r2SCAN+rVV10 run on anatase TiO2 supercell of 16 formula units with 3 P and 1 Li substituting for Ti, most stable configuration found, fully relaxed cell, P1 symmetry (remark: not checked against measurements) finished: ⟨Ti–X⟩ bond length = 1.917 Å, ECN of Ti = 5.2, ⟨P–X⟩ bond length = 1.534 Å, ECN of P = 4, ⟨Li–X⟩ bond length = 2.054 Å, ECN of Li = 4.5
r2SCAN+rVV10 run on Sc/Cl co-substituted rutile TiO2 (1 Ti-site Sc and 1 O-site Cl per 16 f.u.), most stable configuration found, cell and ions fully relaxed, Cm symmetry (remark: not checked against measurements; the rutile cell can't hold a distortion that may lower it) finished: ⟨Ti–X⟩ bond length = 1.942 Å, d_min of Ti bonds = 1.782 Å, ECN of Ti = 5.5, maximum titanium offset with respect to its site in the ideal structure = 0.42 Å, ⟨Sc–X⟩ bond length = 2.085 Å, d_min of Sc bonds = 2.056 Å
r2SCAN+rVV10 run on wurtzite GaN with Zn on 16.7% of the cation sites and Ti on 16.7% of the cation sites, (0001) film at 0% biaxial strain, one quasi-random Ga32Zn8Ti8N48 cell finished: mean interatomic distance from Ti to its bonded neighbors = 1.924 Å
r2SCAN+rVV10 run on anatase-phase TiO2 in which 1 La and 1 V replace Ti atoms in a cell of 16 formula units, most stable configuration found, fully relaxed cell, P1 symmetry (remark: not checked against measurements) finished: ⟨Ti–X⟩ bond length = 1.943 Å, ECN of Ti = 5.7, ⟨V–X⟩ bond length = 1.783 Å, ECN of V = 4.4, ⟨La–X⟩ bond length = 2.311 Å, ECN of La = 5.7
r2SCAN+rVV10 run on Ti-doped tetragonal HfO2 (P42/nmc) with 12.5% of the cation sites substituted, -2% biaxial strain relative to the polar phase's (111) plane, lowest-energy orientation for this phase, one Hf28Ti4O64 SQS cell (remark: the tetragonal cell is distorted, and is tetragonal only on average) finished: mean interatomic distance from Ti to its bonded neighbors = 1.914 Å, mean interatomic distance from Hf to its bonded neighbors = 2.121 Å, mean interatomic distance from O to its bonded neighbors = 2.093 Å